{"formula": "MgHg5Se6", "sg": "R32", "xc": "DFT-r2SCAN", "formation energy [eV/atom]": -0.3}
{"formula": "ScAl3C3", "sg": "P63/mmc", "xc": "DFT-HSE06", "formation energy [eV/atom]": -0.5}
{"formula": "Mo6SnPb", "sg": "P4/mmm", "xc": "DFT-HSE06", "formation energy [eV/atom]": 0.5}
{"formula": "Sn4Pb", "sg": "P-3m1", "xc": "PBEsol+D3", "formation energy [eV/atom]": 0.0}
{"formula": "FeIn3", "sg": "P42/mnm", "xc": "DFT-PBEsol", "formation energy [eV/atom]": 0.0}
{"formula": "Rh6FeCuGa8", "sg": "I4/mmm", "xc": "N12", "remark": "doubtful: it includes the strain energy of another functional's geometry", "formation energy [eV/atom]": -0.7}
{"formula": "Ca2Pt2GaSn3", "sg": "Cm", "xc": "DFT-PBEsol", "formation energy [eV/atom]": -0.8}
{"formula": "Ca3MgS4", "sg": "Cmmm", "xc": "DFT-HSE06", "formation energy [eV/atom]": -2.1}
{"formula": "SnZr2Te3Se3", "sg": "P3m1", "xc": "HSE06+D3(BJ)", "remark": "doubtful: it includes the strain energy of another functional's geometry", "formation energy [eV/atom]": -0.9}
{"formula": "Y2NOCl", "sg": "P3m1", "xc": "SevenNet-l3i5 (machine-learned potential)", "formation energy [eV/atom]": -2.5}
{"formula": "Al5N3PAs", "sg": "C2221", "xc": "DFT-PBEsol", "formation energy [eV/atom]": -0.8}
{"formula": "TiVPtS6", "sg": "Cm", "xc": "r2SCAN+D3(BJ)", "formation energy [eV/atom]": -1.0}
{"formula": "K3CeP2S8", "sg": "P21/c", "xc": "DFT-PBEsol", "formation energy [eV/atom]": -1.1}
{"formula": "K2Al2S3Te", "sg": "C2", "xc": "PET-OMat-S (machine-learned potential)", "formation energy [eV/atom]": -1.1}
{"formula": "BePb3S4", "sg": "R-3m", "xc": "DFT-r2SCAN", "formation energy [eV/atom]": -0.5}
{"formula": "Pt2CuAl4", "sg": "I4/mmm", "xc": "DFT-HSE06", "formation energy [eV/atom]": -0.5}
{"formula": "FeCo5Mg2", "sg": "I4/mmm", "xc": "MACE-MPA-0 (machine-learned potential)", "formation energy [eV/atom]": 0.1}
{"formula": "TiNi2Al5", "sg": "I4/mmm", "xc": "RPA@r2SCAN", "formation energy [eV/atom]": -0.5}
{"formula": "UAgSi", "sg": "P63/mmc", "xc": "DFT-HSE06", "remark": "doubtful: it includes the strain energy of another functional's geometry", "formation energy [eV/atom]": -0.2}
{"formula": "Ag12AuIn3", "sg": "P4/mmm", "xc": "DFT (LDA)", "remark": "doubtful: it includes the strain energy of another functional's geometry", "formation energy [eV/atom]": 0.0}
{"formula": "CaPdGa4", "sg": "Cmcm", "xc": "DFT-PBEsol", "formation energy [eV/atom]": -0.5}
{"formula": "Sc5Bi4Se", "sg": "Immm", "xc": "SCAN", "remark": "doubtful: it includes the strain energy of another functional's geometry", "formation energy [eV/atom]": -1.0}
{"formula": "Rh5Fe", "sg": "P4/mmm", "xc": "DFT-PBEsol", "remark": "not the ground state", "formation energy [eV/atom]": 0.0}
{"formula": "Ba3Nb2ZrO9", "sg": "P-3m1", "xc": "vdW-DF-cx", "remark": "doubtful: it includes the strain energy of another functional's geometry", "formation energy [eV/atom]": -3.4}
{"formula": "Sn3GeC10", "sg": "R3m", "xc": "SCAN+rVV10", "formation energy [eV/atom]": 1.3}
{"formula": "Pd7AgCuSn3", "sg": "Imm2", "xc": "DFT-r2SCAN", "formation energy [eV/atom]": -0.4}
{"formula": "Cr4Ga", "sg": "I4/m", "xc": "DFT-r2SCAN", "remark": "doubtful: it includes the strain energy of another functional's geometry", "formation energy [eV/atom]": 0.4}
{"formula": "Ba4AgAu2Bi", "sg": "R-3m", "xc": "DFT-r2SCAN", "formation energy [eV/atom]": -0.7}
{"formula": "Ca4Ni4Cd", "sg": "C2/m", "xc": "DFT (LDA)", "remark": "doubtful: it includes the strain energy of another functional's geometry", "formation energy [eV/atom]": -0.1}
{"formula": "InTiPt6", "sg": "P4/mmm", "xc": "DFT (LDA)", "remark": "doubtful: it includes the strain energy of another functional's geometry", "formation energy [eV/atom]": -0.7}
{"formula": "CsAgBr2Cl", "sg": "I4/mmm", "xc": "WC", "remark": "doubtful: it includes the strain energy of another functional's geometry", "formation energy [eV/atom]": -1.1}
{"formula": "Zn2GaAl", "sg": "Pmma", "xc": "DFT-r2SCAN", "formation energy [eV/atom]": 0.1}